DFT results

| crystal | symmetry | system | method | remark | result |
|---|---|---|---|---|---|
| Pca2₁ ZrO2 with 6.25% Nd on cation sites, compensated by vacancies on 1.56% of O sites | - | (111) film at -2% biaxial strain, one quasi-random Zr30Nd2O63 cell, uniform polarization reversal with oxygen crossing the cation planes, through Pbcm | r²SCAN+rVV10 | not checked against measurements | polarization switching barrier 113.1 meV per formula unit; energy of the switched state relative to the initial state, with the dopant sites unchanged 9.8 meV per formula unit; Ps = ΔP/2 along the c axis 64.5 μC/cm2; spontaneous polarization in the film thickness direction 38.5 μC/cm2 |
| monoclinic ZrO2 | P21/c | Te on O's site, charge -1, spin 1/2, on the O site with 3 Zr at a mean 2.09 Å, about C1 symmetry, nucleus: Zr with 7 O at 2.06 to 2.26 Å, 3.22 Å from the atom with the most spin | DFT-HSE06 | hardly checked against measurements for such a metal; much of the isotropic part may be the PAW potential's error; the isotropic part is numerically unsure by about 3 MHz; the orbital term is left out, and may be large; the isotropic part lacks core polarization | isotropic hyperfine parameter a for zirconium-91 6.70 MHz |
| Cl/Mo3Si(110) (adatom, Si-terminated surface, preadsorbed N at 11.8 nm⁻²) | - | 1.35 nm² cell | rev-vdW-DF2 | the surface itself rearranges; the layer rearranges into a higher form than its reference, and a lower one may exist; the layer has a lower arrangement that the search missed; may include a further rebuilding of the surface | total net Bader charge summed over the adsorbate atoms -0.74 e; change in work function due to adsorption -0.05 eV; largest harmonic frequency of the adsorbed species 363 1/cm |
| transfer of one hydrogen atom from Si3H8* to the surface, leaving SiH3SiH2SiH2*, on CoSi(100) (Co/Si-terminated, 3.4 preadsorbed CH2CHCH2/nm²) | - | 1.17 nm² cell | harmonic transition-state theory on optB88-vdW//rev-vdW-DF2 | the same calculation in rev-vdW-DF2 missed its lab check on clean surfaces' barriers; the layer rearranges into a higher form than its reference, and a lower one may exist | log10(sr) at 300 °C, with sr the reactive sticking coefficient without blocking by the layer 0.0 |